Calculated properties

When monoclinic Ni₈CuB₂ (C2/m, #12) is calculated with DFT (r2SCAN), the electrons per atom (filled shells, Ni 3d) is 8.8, the band centre from the Fermi level (filled shells, Ni 3d) is -1.93 eV, the electrons per atom (filled shells, Cu 3d) is 9.7, the band centre from the Fermi level (filled shells, Cu 3d) is -2.93 eV, the electrons per atom (filled shells, B 2p) is 2.8 and the band centre from the Fermi level (filled shells, B 2p) is -4.74 eV.
When hexagonal Ba₃In₂Ga₃ (P6₃/mmc, #194) is calculated with DFT (r2SCAN), the electrons per atom (filled shells, Ga 4s) is 1.1, the band centre from the Fermi level (filled shells, Ga 4s) is -6.42 eV, the electrons per atom (filled shells, Ga 4p) is 2.6 and the band centre from the Fermi level (filled shells, Ga 4p) is -2.69 eV.
We ran r2SCAN+rVV10 on monoclinic Ag(C₈H₆ON₄S)(PF₆) (Cm, #8) and found that its electrons per atom (filled shells, S 3p) is 2.7, its band centre from the valence band top (filled shells, S 3p) is -6.04 eV, its electrons per atom (filled shells, F 2p) is 5.6 and its band centre from the valence band top (filled shells, F 2p) is -5.76 eV.
When C6H6CuN2O4 (C2/c) is calculated with r2SCAN+rVV10, the electrons per atom (filled shells, N 2p) is 3.2, the band centre from the valence band top (filled shells, N 2p) is -5.21 eV, the electrons per atom (filled shells, H 1s) is 0.7 and the band centre from the valence band top (filled shells, H 1s) is -6.50 eV.